r2SCAN meta-GGA predicts that Cd substituting for Al (site 1 of 2) in In3AlO6 (R-3) (1 in 4) has a calculated widest DOS gap near the Fermi level EF of 1.743 eV and a calculated E_gap (HOMO-LUMO) of 0.000 eV.

DFT (PBEsol) predicts that Nb2Si (#140) has a mean atomic volume of 16 A^3/atom.

SevenNet-l3i5 (machine-learned potential) gives hafnium germanate (#141) a formation energy from the elements of -2.6 eV/atom.

PBEsol+SOC predicts that a neutral lithium antisite on the tungsten site in FrLiO4W (#82) (28-site supercell) (remark: doubtful: the cell's symmetry or starting geometry may have kept it from a lower structure) has a total magnetization of the cell of 4.993 μB, a maximum local spin moment of 0.995 μB and a highest atom-resolved orbital moment mL in absolute value of 0.015 μB.

r²SCAN+D3(BJ) gives a sheet of TiSn2S2Se4 (C2/m) (1 layer) an electron affinity χ of 5.7 eV.

r²SCAN+SOC gives the (001) surface of LaIrIn4 (Pmma) (14.9 Å film) (remark: doubtful: it includes the strain energy of another functional's geometry) a surface energy σ of 0.9 J m-2.

DFT (PBEsol) predicts that GePbSr (#62) has a formation energy from the elements of -0.4 eV/atom.

SCAN+rVV10 predicts that a cadmium-for-zinc substitution in In2TiZn (#123) (1 in every 8 substituted) has a DOS within ~0.4 eV of EF of 0.365 states/eV per atom.

SOGGA gives Al3Nb2Ni (#194) a DOS within ~0.4 eV of EF of 0.504 states/eV per atom.

HSE06 hybrid DFT predicts that SiO2 (Fd-3m) (remark: doubtful) has a directional harmonic mean hole mass ⟨1/mh*⟩⁻¹ of 1.473 m_0.

r2SCAN meta-GGA gives K substituting for Rb (next to 2 Br and 4 Cl) in Rb4Cl3Br (I4/mmm) (1 in 16) an energy of substitution of 0.0 eV.

DFT (PBEsol) gives the Mo3W5(110) surface (#123) (t_film = 6.7 Å) (remark: doubtful) a DOS within ~0.2 eV of EF of 0.989 states/eV per atom.

PET-MAD-S 1.6 (machine-learned potential) gives the As5BGa2In2(11-20) surface (#160) (t_film = 8.0 Å) a surface energy σ of 0.4 J m-2.

r2SCAN meta-GGA predicts that In5AlP4Sb2 (Cm) has an a-axis length of 22.26 angstrom, a length of lattice vector b of 4.285 angstrom, a lattice parameter c of 7.404 angstrom, a crystal density of 4.828 g cm⁻³, a mean nearest-neighbor separation of 2.546 angstrom and a β angle of the conventional unit cell of 109.3 deg.

PET-OMat-S (machine-learned potential) predicts that a zinc-for-copper substitution in CuLa2Pd2 (#12) (1 in every 6 substituted) has an energy of substitution of -0.5 eV.

r²SCAN+rVV10 predicts that Hf3Pt2Se10 (#12) has a formation energy from the elements of -1.1 eV/atom.

r2SCAN meta-GGA gives lithium titanium pyrophosphate (#4) a maximum local spin moment of 0.767 μB.

r2SCAN meta-GGA gives a carbon-for-arsenic substitution (site 1 of 4) in AlAs4BGa2 (#8) (1 in every 36 substituted) a calculated widest DOS gap near the Fermi level EF of 0.833 eV and a calculated E_gap (HOMO-LUMO) of 0.000 eV.

SOGGA11 predicts that a neutral C vacancy (site 5 of 6) in Nb3WSi2C6 (P3m1) (36-atom cell, from the pure elements) (remark: doubtful: it includes the strain energy of another functional's geometry) has a formation energy E_f of 1.7 eV.

DFT (PBEsol) gives AgSn6Sr (#123) a DOS within ~0.4 eV of EF of 0.433 states/eV per atom.

r2SCAN meta-GGA gives Ge2IrPd3Si2 (#6) a formation energy from the elements of -0.5 eV/atom.

HISS+SOC gives the IrO4Sc(010) surface (#14) (t_film = 7.6 Å) (remark: doubtful) an electron affinity χ of 6.3 eV.

r2SCAN meta-GGA gives the AuV(010) surface (#11) (t_film = 6.9 Å) a vacuum work function of 4.2 eV.

r²SCAN+D3(BJ) gives the N3Ti4(100) surface (#139) (t_film = 4.2 Å) a surface energy σ of 2.0 J m-2.